* Ca2Pd3CuGe4 (P-4m2): DFT (r2SCAN) C11 135 GPa, C12 54.4 GPa, C13 92.7 GPa, C33 135 GPa, C44 30.1 GPa, C66 20.3 GPa
* Zr3GeO (#63): DFT (r2SCAN) C44 74.6 GPa, C55 103 GPa, C66 116 GPa
* Zn3NbTi4 (#47): DFT (r2SCAN) C11 185 GPa, C12 99.2 GPa, C13 77.9 GPa, C22 154 GPa, C23 114 GPa, C33 164 GPa
* alpha-ZnC2O4·2H2O: r²SCAN+rVV10 C44 9.7 GPa, C55 14.1 GPa, C66 8.3 GPa, C15 0.9 GPa, C25 0.1 GPa, C35 3.6 GPa
* gallium(III) telluride (#14): r²SCAN+rVV10 C11 61.0 GPa, C12 13.8 GPa, C13 7.1 GPa, C22 28.9 GPa, C23 12.0 GPa, C33 25.7 GPa
* Sr5Si2Sb (I4/mcm): DFT (r2SCAN) C11 76.0 GPa, C12 17.9 GPa, C13 20.5 GPa, C33 53.1 GPa, C44 28.4 GPa, C66 30.2 GPa
* CdMgSe2 (#7): r²SCAN+rVV10 C46 2.7 GPa
* Cu3La2Si3 (#38): DFT (r2SCAN) C11 192 GPa, C12 46.9 GPa, C13 69.6 GPa, C22 167 GPa, C23 72.0 GPa, C33 170 GPa
* Nb2PtSn (P4/mmm): DFT (r2SCAN) C11 219 GPa, C12 208 GPa, C13 144 GPa, C33 287 GPa, C44 81.1 GPa, C66 97.0 GPa
* PtPd3Zr4 (#6): DFT (r2SCAN) C46 0.6 GPa
* SnSe3 (#11): r²SCAN+rVV10 C46 4.3 GPa
* RhCu2Sr3O9 (#164): DFT (r2SCAN) C11 258 GPa, C12 107 GPa, C13 98.1 GPa, C33 251 GPa, C44 66.4 GPa, C14 10.1 GPa
* ZrMg6O8 (#225): DFT (r2SCAN) C11 228 GPa, C12 90.8 GPa, C44 124 GPa
* Sc6GeSb2Se3 (#12): DFT (r2SCAN) C46 -9.2 GPa
* calcium titanium silicate (#15): DFT (r2SCAN) C11 208 GPa, C12 80.6 GPa, C13 65.4 GPa, C22 331 GPa, C23 91.3 GPa, C33 257 GPa
* Co3NiCa4Si8O24 (#1): r²SCAN+U C11 237 GPa, C12 74.1 GPa, C13 73.3 GPa, C22 220 GPa, C23 79.3 GPa, C33 216 GPa
* La2MgZn3Ge4 (P-4m2): DFT (r2SCAN) C11 102 GPa, C12 48.1 GPa, C13 57.9 GPa, C33 112 GPa, C44 42.4 GPa, C66 31.6 GPa
* PdNi6Cr2 (#12): DFT (r2SCAN) C46 1.9 GPa
* sodium stannate (#15): DFT (r2SCAN) C44 45.3 GPa, C55 44.1 GPa, C66 76.4 GPa, C15 -0.4 GPa, C25 3.0 GPa, C35 1.2 GPa
* sinnerite (Cu6As4S9): DFT (r2SCAN) C11 119 GPa, C12 38.2 GPa, C13 39.6 GPa, C22 112 GPa, C23 46.4 GPa, C33 107 GPa
* PtY4AsSe2 (#10): DFT (r2SCAN) C44 53.4 GPa, C55 43.3 GPa, C66 42.5 GPa, C15 -8.8 GPa, C25 15.9 GPa, C35 1.1 GPa
* Pd2Mg3Sr2 (#12): DFT (r2SCAN) C11 56.6 GPa, C12 28.7 GPa, C13 26.6 GPa, C22 69.0 GPa, C23 41.5 GPa, C33 65.3 GPa
* MnMg4Se5 (#8): r²SCAN+rVV10 C44 21.7 GPa, C55 17.6 GPa, C66 12.0 GPa, C15 2.6 GPa, C25 5.8 GPa, C35 -8.5 GPa
* Sc3SbSe2 (#15): DFT (r2SCAN) C44 62.3 GPa, C55 64.1 GPa, C66 47.8 GPa, C15 -23.9 GPa, C25 22.9 GPa, C35 0.1 GPa
* CuMgSc4 (#123): DFT (r2SCAN) C11 115 GPa, C12 25.8 GPa, C13 46.3 GPa, C33 75.7 GPa, C44 50.3 GPa, C66 29.1 GPa
* Sn2Ag4La3 (#12): DFT (r2SCAN) C44 34.7 GPa, C55 27.1 GPa, C66 30.0 GPa, C15 -15.3 GPa, C25 -9.8 GPa, C35 -17.6 GPa
* In2CuF8 (#12): DFT (r2SCAN) C46 -1.2 GPa
* C12H10Cl2N2O6 (P-1): r²SCAN+rVV10 C44 8.6 GPa, C55 19.1 GPa, C66 21.4 GPa, C14 -2.6 GPa, C15 25.6 GPa, C16 -6.5 GPa
* NiBiO4 (#109): r²SCAN+U C11 274 GPa, C12 6.2 GPa, C13 119 GPa, C33 351 GPa, C44 72.4 GPa, C66 12.2 GPa
* Heusler AlNbNi2: DFT (r2SCAN) C11 242 GPa, C12 178 GPa, C44 93.3 GPa
* Na2Zn2O3 (P21/c): DFT (r2SCAN) C11 140 GPa, C12 53.4 GPa, C13 49.6 GPa, C22 117 GPa, C23 71.3 GPa, C33 134 GPa
* Na2Fe3(PO4)3 (C2/c): r²SCAN+U C11 187 GPa, C12 62.8 GPa, C13 86.0 GPa, C22 197 GPa, C23 82.5 GPa, C33 218 GPa